Computed values

formula; space group; theory; remark; formation energy from the elements [eV per atom]
ScBiGa2O6; R3; PW91; doubtful: it includes the strain energy of another functional's geometry; -2.03